## Sr2RhIr (Amm2, No. 38), 193Ir Mössbauer spectrum
DFT (r2SCAN) results
δ_IS (Ir, rel. to Ir metal): 2.47 mm/s

## PtIrO4 (Cmmm, No. 65), 193Ir Mössbauer spectrum
DFT (r2SCAN) results
δ_IS (Ir, rel. to Ir metal): -0.88 mm/s

## ScFeRhIr (F-43m), 193Ir Mössbauer spectrum
DFT (r2SCAN) results
δ_IS (Ir, rel. to Ir metal): 0.77 mm/s
iridium quadrupole splitting Δ: 0.00 mm/s

## Ir2Ga2Si (P-3m1, No. 164), 193Ir Mössbauer spectrum
DFT (r2SCAN) results
δ_IS (Ir, rel. to Ir metal): -0.10 mm/s

## CdIr2F12 (C2/c, No. 15), 193Ir Mössbauer spectrum
DFT (r2SCAN) results
δ_IS (Ir, rel. to Ir metal): -0.41 mm/s

## Ge2IrTe2Se2 (C2/m, No. 12), 193Ir Mössbauer spectrum
r2SCAN+rVV10 results
δ_IS (Ir, rel. to Ir metal): -0.29 mm/s

## Nb3Ru2Ir (Cmmm, No. 65), 193Ir Mössbauer spectrum
DFT (r2SCAN) results
δ_IS (Ir, rel. to Ir metal): 1.21 mm/s

## SrIr2Al5 (Immm, No. 71), 193Ir Mössbauer spectrum
DFT (r2SCAN) results
δ_IS (Ir, rel. to Ir metal): 1.32 mm/s

## CaScTaIr2 (I-4m2, No. 119), 193Ir Mössbauer spectrum
DFT (r2SCAN) results
δ_IS (Ir, rel. to Ir metal): 2.81 mm/s

## Hf3Ti2Ir3 (P63/mcm, No. 193), 193Ir Mössbauer spectrum
DFT (r2SCAN) results
δ_IS (Ir, rel. to Ir metal): 2.08 mm/s

## LaIrPtSn2 (P4/nmm), 193Ir Mössbauer spectrum
DFT (r2SCAN) results
δ_IS (Ir, rel. to Ir metal): 0.18 mm/s

## FeIrZn (Cmcm, No. 63), 193Ir Mössbauer spectrum
DFT (r2SCAN) results
δ_IS (Ir, rel. to Ir metal): 0.34 mm/s

## NpIr2B2C (I4/mmm, No. 139), 193Ir Mössbauer spectrum
DFT (r2SCAN) results
δ_IS (Ir, rel. to Ir metal): 0.60 mm/s

## Ir2PdZn8 (Immm, No. 71), 193Ir Mössbauer spectrum
DFT (r2SCAN) results
δ_IS (Ir, rel. to Ir metal): 0.03 mm/s

## Mn2FeCo2IrAl2 (P-4m2, No. 115), 193Ir Mössbauer spectrum
DFT (r2SCAN) results
δ_IS (Ir, rel. to Ir metal): 0.42 mm/s

## Fe4IrGa (P4/mmm, No. 123), 193Ir Mössbauer spectrum
DFT (r2SCAN) results
δ_IS (Ir, rel. to Ir metal): 0.13 mm/s

## Cr8Ir (I4/mmm, No. 139), 193Ir Mössbauer spectrum
DFT (r2SCAN) results
δ_IS (Ir, rel. to Ir metal): 0.95 mm/s

## Sr2Rh3IrGe4 (P-4m2), 193Ir Mössbauer spectrum
DFT (r2SCAN) results
δ_IS (Ir, rel. to Ir metal): -0.51 mm/s

## Co2IrSb6 (P-31m), 193Ir Mössbauer spectrum
DFT (r2SCAN) results
δ_IS (Ir, rel. to Ir metal): -0.41 mm/s

## IrIn6Sb2 (P-62m, No. 189), 193Ir Mössbauer spectrum
r2SCAN+rVV10 results
δ_IS (Ir, rel. to Ir metal): -0.43 mm/s

## KSr2IrH8 (P-3m1, No. 164), 193Ir Mössbauer spectrum
DFT (r2SCAN) results
δ_IS (Ir, rel. to Ir metal): 0.52 mm/s